Calculated properties

crystal  space group  system  method  result
Fe3RhPd2  #65  (100)-oriented surface, 5.7 Å thin film  DFT-PBEsol  N(E) within ~0.2 eV of E_F 1.077 states/eV per atom; spin polarisation near the Fermi level -56.58 %; maximum site-projected spin moment 3.109 μB
Sc6Sn2O  #225  (111)-oriented surface, 10.2 Å thin film  DFT-HSE06  N(E) within ~0.2 eV of E_F 0.946 states/eV per atom
CrIr2  #63  (001)-oriented surface, 4.2 Å thin film  r2SCAN+rVV10  N(E) within ~0.2 eV of E_F 1.227 states/eV per atom
LaSc2Ni  #123  (110)-oriented surface, 6.9 Å thin film  DFT-r2SCAN  N(E) within ~0.2 eV of E_F 1.646 states/eV per atom